DFT results

| Compound | Symmetry | System | Functional | Remark | Result |
|---|---|---|---|---|---|
| wurtzite GaN | P63mc | Mn on Ga's site next to Si on Ga's site, charge +1, Cs symmetry, local vibrational mode: the 6th highest of 8, in a phonon gap | r²SCAN | - | share of the mode's kinetic energy (on the defect's Si) 0.41; share of the mode's kinetic energy (on an N 1.78 Å from the defect's Si, the higher in share of 2 such) 0.11; share of the mode's kinetic energy (on an N 1.78 Å from the defect's Si, the lower in share of 2 such) 0.09; share of the mode's kinetic energy (on an N 1.79 Å from the defect's Si) 0.05; share of the mode's kinetic energy (on an N 1.75 Å from the defect's Si) 0.04; angle of the motion from the c axis (for the defect's Si) 84 degrees |
| ZB InP | - | Mg–O defect pair (Mg_In–O_P), charge 0, C3v symmetry, local vibrational mode: the 4th highest of 4, 2-fold degenerate, in a phonon gap | r²SCAN | - | share of the mode's kinetic energy (on a nearby In, the lower in share of 2 such) 0.03 |
| zinc-blende GaP | No. 216 | O–Si defect pair (O_P–Si_Ga), charge 0, Cs symmetry, local vibrational mode: the highest of 6, shared by the defect's Si and O | r²SCAN | - | share of the mode's kinetic energy (on the defect's O) 0.66; share of the mode's kinetic energy (on the defect's Si) 0.34; angle of the motion from a ⟨110⟩ direction (for the defect's O) 15 degrees |
| hexagonal La2O3 | P-3m1 | interstitial H, charge -1, D3d symmetry, local vibrational mode: the 3rd highest of 3, mostly of atoms other than the defect's H | r²SCAN | may lie within the host's longitudinal optical band | share of the mode's kinetic energy (on an O 2.56 Å from the defect's H, the highest in share of 6 such) 0.13; share of the mode's kinetic energy (on an O 2.56 Å from the defect's H, the 2nd highest in share of 6 such) 0.13; share of the mode's kinetic energy (on an O 2.56 Å from the defect's H, the 3rd highest in share of 6 such) 0.13; share of the mode's kinetic energy (on an O 2.56 Å from the defect's H, the 4th highest in share of 6 such) 0.13; share of the mode's kinetic energy (on an O 2.56 Å from the defect's H, the 5th highest in share of 6 such) 0.09; share of the mode's kinetic energy (on an O 2.56 Å from the defect's H, the 6th highest in share of 6 such) 0.09 |
| zinc-blende GaSb | - | vacancy–H defect pair (Vac_Sb–H_i), charge +2, C3v symmetry, local vibrational mode: the 2nd highest of 2, a bend or wag of H across its bond to Ga, 2-fold degenerate | r²SCAN | - | share of the mode's kinetic energy (on the defect's H) 0.98 |
| cubic O3Sc2 | No. 206 | Mg–H defect pair (Mg_Sc–H_i), charge 0, C1 symmetry, local vibrational mode: the 2nd highest of 3, a bend or wag of H across its bond to O | r²SCAN | - | share of the mode's kinetic energy (on the defect's H) 0.96; angle of the motion from a ⟨100⟩ direction (for the defect's H) 18 degrees |
| ordered Hf0.5Zr0.5O2 | No. 7 | Si–O defect pair (Si_Hf–O_i), polar orthorhombic phase, Hf and Zr in alternate (001) planes, charge +2, at a 4-fold site of O, C1 symmetry, local vibrational mode: the highest of 5, mainly a stretch of O-O | r²SCAN | - | share of the mode's kinetic energy (on an O 1.46 Å from the defect's O) 0.55; share of the mode's kinetic energy (on the defect's O with the shorter distance to its nearest O) 0.41 |
| zinc-blende CSi | - | B–B defect pair (B_Si–B_Si), 3C polytype, charge -1, Cs symmetry, local vibrational mode: the 2nd highest of 4, mostly of atoms other than the defect's B and B, in a phonon gap | r²SCAN | - | share of the mode's kinetic energy (on a C 1.67 Å from the defect's B) 0.47; share of the mode's kinetic energy (on a C 1.66 Å from the defect's B, the higher in share of 2 such) 0.07; share of the mode's kinetic energy (on the defect's B with the shorter distance to its nearest C) 0.06; share of the mode's kinetic energy (on a C 1.66 Å from the defect's B, the lower in share of 2 such) 0.04; share of the mode's kinetic energy (on a C 1.76 Å from the defect's B, the higher in share of 2 such) 0.03; share of the mode's kinetic energy (on a C 1.76 Å from the defect's B, the lower in share of 2 such) 0.03 |